[PBEsol] Co₂ITb₂ (space group P6₃/mmc, No. 194), neutral vacant I site (Va_I), 30 atoms/cell: average outward relaxation of the first-neighbor shell around the defect = 0.004 Å, displacement d_max of the most displaced host atom = 0.026 Å
[r²SCAN] AgAl₃Ta₂ (space group P6₃/mmc, No. 194), neutral Ag on the Ta site (Ag_Ta), 36 atoms/cell: average outward relaxation of the first-neighbor shell around the defect = 0.036 Å, displacement d_max of the most displaced host atom = 0.080 Å